First-principles data

YFe2BSi [I4mm], (100) surface, 7.4 Å film | HISS | electronic density of states near the Fermi level (within about 0.2 eV) 0.290 states/eV per atom | spin polarization P close to the Fermi level 29.46 % | maximum site-projected spin moment 2.877 μ_B
SrPt2Si [P6222], (11-20) surface, 4.1 Å film | HSE06 | E_vac − E_F 3.09 eV